Computed values

- SrMnSbO6 in P312, Sb-121 Moessbauer spectrometry: r2SCAN meta-GGA Sb Mössbauer shift δ (w.r.t. InSb) 7.72 mm/s, Sb quadrupole interaction eQV_zz -1.55 mm/s, EFG V_zz (Sb) 3.54 ×10²¹ V/m², asymmetry parameter of the electric field gradient at Sb 0.00
- lead actinium copper sulfide PbAcCuS3 in P21/m: r2SCAN+rVV10 formation energy -1.3 eV per atom
- rubidium bismuth uranium telluride Rb3Bi3UTe8 in R-3m: r2SCAN+rVV10 formation energy -0.8 eV per atom
- yttrium ruthenium phosphide YRu2P2 in I4/mmm: r2SCAN meta-GGA ρ × λ (worst axis) 20.1 ×10⁻¹⁶ Ω m²
- C4H18Cl4CoN8O4 in P21/c: r2SCAN+rVV10 EFG V_zz (Co) -20.1 ×10²¹ V/m², asymmetry parameter of the electric field gradient at Co 0.09, size of the Co NMR quadrupolar coupling C_Q 204 MHz, highest ν_NQR(Co) 43.8 MHz
- magnesium cobalt oxide MgCo4O8 in C2: r2SCAN+U magnetization M 0.0 Bohr magnetons per atom
- strontium manganese chloride SrMnCl5 in C2/c: HSE06 hybrid DFT computed minimum direct band gap 2.38 eV
- rubidium potassium tungsten fluoride Rb2KWF6 in Fm-3m: r2SCAN+U F 2p orbital occupancy per atom 5.7, DOS-weighted average of E − E_VBM over occupied F 2p states -4.97 eV